Simulation summary

| Crystal | Space group | Method | Average volume per atom [Å³ per atom] |
|---|---|---|---|
| CsRbSbF5 | Amm2 | DFT-PBEsol | 20.3 |